DFT results

crystal; symmetry; system; functional; remark; result
Ir(111), with a quarter layer of O in fcc hollows (2×2); -; "Cl atom (in CH3AlCl; bonded to Al) of reacted AlMe2Cl (split into CH3AlCl (on Ir and O) and CH3 (on O)), coverage 0.98 per nm²"; r2SCAN on r2SCAN+rVV10 geometries; other products may be lower; "ground-state QTAIM charge of Cl -0.80 e; final-state partial charge on Cl from Bader analysis, including the charge of the core hole -0.02 e; extra electrons in the adsorbate's Bader volumes with the core hole relative to the ground state (overestimate of charge transfer) 0.45"
bare (010) surface of NiSi (space group Pnma, b < a and b < c); -; Cl atom (bonded to Si of the surface) of reacted ClF3 (split into Cl (on Si) and 3 × F (on Si)), surface coverage 0.89 nm⁻²; r2SCAN on r2SCAN+rVV10 geometries; "the thin slab distorts; the surface is metastable, as it has a lower form; other products may be lower"; "ground-state QTAIM charge of Cl -0.72 e; final-state partial charge on Cl from Bader analysis, including the charge of the core hole -0.05 e; extra electrons in the adsorbate's Bader volumes with the core hole relative to the ground state (overestimate of charge transfer) 0.38"
bare Mo(110); -; "Cl atom (in Cl3Mo; bonded to Mo, and to 3 Mo of the surface) of the adsorbed product of the step MoCl4* → MoCl3* + Cl* (earlier: MoCl5 dissociates at its bond to Cl), coverage 0.89 per nm²"; r2SCAN on r2SCAN+rVV10 geometries; the product may have lower forms; "ground-state QTAIM charge of Cl -0.65 e; final-state partial charge on Cl from Bader analysis, including the charge of the core hole -0.12 e; extra electrons in the adsorbate's Bader volumes with the core hole relative to the ground state (overestimate of charge transfer) 0.65"
bare Si(100), with buckled dimers (p(2×2)); -; "Cl atom (bonded to Si of the surface; one of 2 alike) of reacted GeCl4 (split into Cl2Ge (on Si) and 2 × Cl (on Si)), coverage 0.85 per nm²"; r2SCAN on r2SCAN+rVV10 geometries; other products may be lower; "ground-state QTAIM charge of Cl -0.76 e; final-state partial charge on Cl from Bader analysis, including the charge of the core hole -0.03 e; extra electrons in the adsorbate's Bader volumes with the core hole relative to the ground state (overestimate of charge transfer) 0.17"
(111)-oriented TiN with O on every N site of the next growth layer and H attached to one of every three such O atoms; -; "Cl atom (bonded to Mo, and to Ti of the surface; Cl-Mo 2.61 Å, Cl-surface Ti 2.39 Å) of intact adsorbed MoOCl4, surface coverage 1.08 nm⁻²"; r2SCAN on r2SCAN+rVV10 geometries; "an idealized termination; a bond of the surface opens"; "ground-state QTAIM charge of Cl -0.61 e; final-state partial charge on Cl from Bader analysis, including the charge of the core hole 0.01 e; extra electrons in the adsorbate's Bader volumes with the core hole relative to the ground state (overestimate of charge transfer) 0.59"
dehydrated amorphous SiO2 with strained, exposed Si sites and 1.4 free OH/nm²; -; "Cl atom (bonded to Zr; one of 4 alike) of intact adsorbed ZrCl4, surface coverage 0.69 nm⁻²"; r2SCAN on r2SCAN+rVV10 geometries; "one small patch, and a learned potential made the glass; the surface is metastable, as it has a lower form; at best metastable, as a reacted form is lower"; "ground-state QTAIM charge of Cl -0.63 e; final-state partial charge on Cl from Bader analysis, including the charge of the core hole 0.08 e; extra electrons in the adsorbate's Bader volumes with the core hole relative to the ground state (overestimate of charge transfer) 0.08; CLS_max − CLS_min for Cl 2p3/2 over like atoms (initial state) 0.28 eV"
bare Si0.5Ge0.5(100) slab with surface dimers buckled in a p(2 × 2) pattern; -; "Cl atom (in ClMoO2; bonded to Mo) of reacted MoO2Cl2 (split into ClMoO2 (on Ge and Si) and Cl (on Si)), surface coverage 0.82 nm⁻²"; r2SCAN on r2SCAN+rVV10 geometries; "one random arrangement of the alloy; other products may be lower; less sure, as electrons probably drifted into a level that the hole pulls down"; "final-state partial charge on Cl from Bader analysis, including the charge of the core hole 0.10 e; extra electrons in the adsorbate's Bader volumes with the core hole relative to the ground state (overestimate of charge transfer) 0.55"
corundum (aluminum oxide); -; pair made of an Al vacancy and a Cl-on-O substitution, charge -2, atom: Cl with 3 Al at 2.17 to 2.31 Å and 7 O at 2.69 to 2.78 Å, part of the defect; r2SCAN; -; Cl Bader charge q (ground state) -0.84 e
bare (0001)-oriented ruthenium surface; -; "Cl atom (in Cl3W; bonded to W, and to Ru of the surface) of the adsorbed product of the step WCl4* → WCl3* + Cl* (earlier: WCl5 dissociates at its bond to Cl), surface coverage 0.99 nm⁻²"; r2SCAN on r2SCAN+rVV10 geometries; the product may have lower forms; "ground-state QTAIM charge of Cl -0.51 e; final-state partial charge on Cl from Bader analysis, including the charge of the core hole -0.02 e; extra electrons in the adsorbate's Bader volumes with the core hole relative to the ground state (overestimate of charge transfer) 0.76"
clean RuAl(110) surface; -; "Cl atom (bonded to P; one of 2 alike) of intact adsorbed PCl3, surface coverage 1.00 nm⁻²"; r2SCAN on r2SCAN+rVV10 geometries; at best metastable, as a reacted form is lower; "ground-state QTAIM charge of Cl -0.54 e; final-state partial charge on Cl from Bader analysis, including the charge of the core hole 0.03 e; extra electrons in the adsorbate's Bader volumes with the core hole relative to the ground state (overestimate of charge transfer) 0.73"
clean monoclinic HfO2(001) surface; -; "Cl atom (in Cl3Ti; bonded to Ti, and to Hf of the surface) of reacted TiCl4 (split into Cl3Ti (on Hf and O) and Cl (on Hf)), surface coverage 0.95 nm⁻²"; r2SCAN on r2SCAN+rVV10 geometries; "the surface is metastable, as it has a lower form; other products may be lower"; "ground-state QTAIM charge of Cl -0.62 e; final-state partial charge on Cl from Bader analysis, including the charge of the core hole 0.05 e; extra electrons in the adsorbate's Bader volumes with the core hole relative to the ground state (overestimate of charge transfer) 0.26"
4H-SiC; P63mc; Cl on C's site next to N on C's site, 4H polytype, charge 0, on the C site with 4 Si at 1.88 to 1.90 Å, atom: Cl with 4 Si at 2.18 to 2.69 Å and 1 N at 2.80 Å, part of the defect; r2SCAN; -; Cl Bader charge q (ground state) -0.88 e